DFT results

1. monoclinic NaCrH$_4$ (No. 4): DFT-r2SCAN ΔE$_f$ -0.08 eV/atom
2. monoclinic Cs$_2$CrTiCl$_6$ (No. 12): r2SCAN+rVV10 ΔE$_f$ -2.02 eV/atom
3. hexagonal Mo$_3$AsSe$_3$ (No. 176): DFT-PBE ΔE$_f$ -0.41 eV/atom
4. trigonal NaClF$_2$ (No. 152): DFT-r2SCAN ΔE$_f$ -1.74 eV/atom